Simulation summary

dielectric-dependent PBE0 predicts that GaN covered by Ca0.6Si0.4O1.4 (remark: a learned potential made the glass) has a calculated band gap of the dielectric of 6.775 eV.

r2SCAN+rVV10 predicts that the La(001)/TiAl-ended antiperovskite-type Ti3AlC(001) interface has a reversible work per unit area to separate the interface into two free surfaces of 2.07 J/m^2, a W_ad (capped at 2γ_metal) of 1.68 J/m^2, a contact angle (CA) of 0 ° and a metal–substrate distance of 2.46 angstrom.

Experimentally, the interface of AlSb with InAs has a conduction band offset of 1.35 eV (in size). r2SCAN+rVV10 predicts that the AlSb(110)/InAs(110) heterointerface (remark: this method missed its lab check) has a ΔE_c (AlSb relative to InAs) of 1.52 eV.

r2SCAN+rVV10 predicts that a PtSi(011)/Bi2O2Te(112) stack (remark: this method failed a lab check: work of separation) has a work per unit area to separate the interface into two free surfaces of 1.64 J/m^2.

DFT-r2SCAN predicts that crystalline HfC on amorphous Al2O3 with 4.5 O/nm² between them (remark: a learned potential made the glass) has a work function of the separated electrode of 4.809 eV.

HSE06+SOC predicts that the interface of InP with In0.8125Ga0.1875As0.8125P0.1875, pseudomorphic on InP(001) has a ΔE_c (In0.8125Ga0.1875As0.8125P0.1875 relative to InP) of -0.343 eV, a ΔE_v (InP relative to In0.8125Ga0.1875As0.8125P0.1875) of -0.430 eV, a calculated bandgap of InP of 1.384 eV and a calculated bandgap of In0.8125Ga0.1875As0.8125P0.1875 of 0.612 eV.

r2SCAN with hybrid band edges gives 4H-SiC covered by Al0.5Dy0.5O1.09N0.27 (remark: a learned potential made the glass; 4f levels left out) a hole tunneling barrier of 1.508 eV.

DFT-r2SCAN predicts that GaN(0001) contacted by AuIn2 has an interfacial energy σ of 1.57 J/m^2.

DFT-r2SCAN gives the Al2O3/crystalline HfVN2 interface, with 2 O/nm² at the interface (remark: a learned potential made the glass; this method failed its lab check) an effective gate work function φ_m,eff of 3.477 eV.

r2SCAN+rVV10 predicts that a TaSe3(10-1)/Ta4N5(100) stack has a work per unit area to separate the interface into two free surfaces of 1.41 J/m^2, a smallest cross-interface atomic separation of 2.47 angstrom and a contact potential difference Φ(TaSe3) − Φ(Ta4N5) of 1.56 eV.

DFT-r2SCAN gives the ZrO2/crystalline CrPd interface, with 4.5 O/nm² at the interface (remark: a learned potential made the glass; this method failed its lab check) an effective gate work function φ_m,eff of 4.601 eV.

r2SCAN with hybrid band edges gives 4H-SiC covered by Ti0.8Ta0.2O2.1 (remark: a learned potential made the glass) a hole tunneling barrier of 1.935 eV.

r2SCAN+rVV10 gives the Pd(001)/orthorhombic perovskite-type CaZrO3(001) interface a metal–substrate distance of 1.92 angstrom.

a dielectric-dependent hybrid+SOC predicts that the interface of β-Ga0.75Al1.25O3 with β-Al1.5In0.25Ga0.25O3, pseudomorphic on β-Al1.5In0.25Ga0.25O3(001) has a ΔE_c (β-Al1.5In0.25Ga0.25O3 relative to β-Ga0.75Al1.25O3) of -0.278 eV, a calculated bandgap of β-Ga0.75Al1.25O3 of 6.568 eV and a calculated bandgap of β-Al1.5In0.25Ga0.25O3 of 6.341 eV.

r2SCAN with HSE06 band edges gives Sc3Tl on amorphous HfSiO4 (remark: a learned potential made the glass; doubtful) a Φ_Bp of 5.154 eV.

r2SCAN+rVV10 predicts that a SrV2O6(001)/InSe(0001) [P63/mmc] stack has a work per unit area to separate the interface into two free surfaces of 0.26 J/m^2, a smallest cross-interface atomic separation of 3.07 angstrom and an interface dipole of -0.03 eV.